DFT results

r2SCAN+rVV10 predicts that AlN:Ca,Si (8.33 and 8.33 cat%, respectively), layered hexagonal structure with the layers fixed flat (clamped to the wurtzite phase's (0001) plane at +2% biaxial strain, one quasi-random Al40Ca4Si4N48 cell) (remark: not checked against measurements) has an energy referenced to the wurtzite film of 320.8 meV per formula unit.
HSE06 on r2SCAN+rVV10 geometries predicts that layered hexagonal (held flat) Al0.67Sc0.33N with Ga on 16.7% of the cation sites (clamped to the wurtzite phase's (0001) plane at -1% biaxial strain, one quasi-random Al24Sc16Ga8N48 cell) (remark: not checked against measurements) has an energy referenced to the wurtzite film of 335.2 meV per formula unit.